Q: What does RPBE on rescaled PBEsol geometries give for a freestanding 4 nm thick membrane with (111) surface orientation, made of Co in Fm-3m, No. 225 (thickness of 20 atomic planes) (remark: this method missed its lab check on elements' work functions)?
A: The work function is 4.81 eV.

Task: estimate the RPBE on r2SCAN+rVV10 geometries result for a shorted capacitor of polar (Pca21) ZrO2 (001) between Mo(110) electrodes (8 cation planes thick, bcc Mo strained to fit the film, abrupt single-domain model, polarization counted from cubic fluorite, with 1/2 O added and 1/2 H added for each outermost cation at its top interface, polarized away from the top interface) (remark: not checked against measurements).
Answer: shift of the top interface's electron barrier from the stoichiometric interface's -0.16 eV